r2SCAN ΔSCF on r2SCAN+rVV10 geometries run on OH-terminated α-cristobalite SiO2(101) bearing 4.9 single Si–OH groups per square nanometer, C atom (in C10H25HfN2O; bonded to 3 H and N; C-N 1.44 Å) of the adsorbed product of the step O-Hf(NEtMe)3* + tBuOH → O-Hf(NEtMe)2(OtBu)* + HNEtMe (earlier: Hf(NEtMe)4 binds at O-H and loses NEtMe as HNEtMe), coverage 0.61 per nm² (remark: not checked against measurements; the product may have lower forms) finished: core-level C 1s binding-energy shift (relative to C bonded to 3 H and N in gaseous Hf(NEtMe)4) = -0.12 eV, initial-state part of the C 1s shift (relative to C bonded to 3 H and N in gaseous Hf(NEtMe)4) = 0.26 eV, final-state (screening) part of the C 1s shift (relative to C bonded to 3 H and N in gaseous Hf(NEtMe)4) = -0.38 eV